Simulation summary

Formula & Space group & Case & Functional & Remark & A$_{iso}$(⁷⁵As) [MHz] & ⁷⁵As anisotropic hyperfine constant b (A∥ = a + 2b) [MHz] \\
\hline
zinc-blende GaAs & F-43m & N on As's site next to Sn on Ga's site, charge 0, spin 1/2, about C3v symmetry, nucleus: As with 3 Ga at 2.45 to 2.46 Å and 1 Sn at 2.67 Å, 4.31 Å from the atom with the most spin, mean of 3 alike & r2SCAN on HSE06 geometries & a mean over unlike nuclei or directions; the isotropic part lacks core polarization; in a test radical the isotropic part was over 25% off the all-electron value & 133 & 25.0 \\